Computed values

compound, space group, case, functional, remark, result
inverse spinel zinc orthostannate, P4122, arsenic on the tin site (AsSn), r²SCAN with HSE06 band edges, a further charge may be stable; this method missed its lab check, highest stable charge q 1 e; lowest stable charge state 0.00 e
Al4AsSb3, P-43m, "rhodium on the aluminum site (RhAl), ordered phase of the alloy", r²SCAN+rVV10 with HSE06 band edges, a lower state may be missing; a further charge may be stable, highest stable charge q 1 e
InAl3As4, P-43m, "Bi on Al's site, an ordered alloy", HSE, -, highest stable charge q 2 e; lowest stable charge state 0.00 e
CdMg3Te4, P-43m, "arsenic on the magnesium site (AsMg), ordered phase of the alloy", DD-RSH-CAM, a further charge may be stable, highest stable charge q 1 e
MgSe4Zn3, P-43m, "iron on the magnesium site (FeMg), ordered phase of the alloy", HSE, this method missed its lab check, highest stable charge q 1 e; lowest stable charge state 0.00 e
InAl3P4, P-43m, "Si on Al's site, an ordered alloy", HSE, this method missed its lab check, highest stable charge q 1 e; lowest stable charge state 0.00 e
zinc-blende aluminum phosphide, F-43m, potassium interstitial (K_i), DD-RSH-CAM, a lower state may be missing; this method missed its lab check, highest stable charge q 1 e; lowest stable charge state 0.00 e
S3SeZn4, P-43m, "gold on the zinc site (AuZn), ordered phase of the alloy", DD-RSH-CAM, this method missed its lab check, highest stable charge q 1 e; lowest stable charge state -1 e